| Formula | Case | Method | Remark | Result |
|---|---|---|---|---|
| monoclinic HfO2(001) on amorphous SiO2 | Hf atom (bonded to 6 O at 1.88 to 2.73 Å; 2.6 Å from the defect's centre; 0.7 Å into the monoclinic HfO2 from the interface) at an O vacancy (charge +2; 2.6 Å into the monoclinic HfO2 from the interface) in a stack | r2SCAN ΔSCF on HSE06 geometries | atoms' shifts narrowly missed their lab check; one small model of the interface; the frozen core made Hf's shifts 21% too large in test molecules | Hf 4f CLS vs. the average BE in the defect-free m-HfO2 interior 0.48 eV |
| HfO2 on In2O3 (both amorphous) | Hf atom (bonded to 6 O at 2.02 to 2.25 Å; 0.6 Å into the amorphous HfO2 from the interface) in a stack | r2SCAN ΔSCF on HSE06 geometries | atoms' shifts narrowly missed their lab check; one small model of the interface; the frozen core made Hf's shifts 21% too large in test molecules | core-level shift (CLS) of Hf 4f from its mean binding energy at interior sites of the amorphous HfO2 -0.10 eV |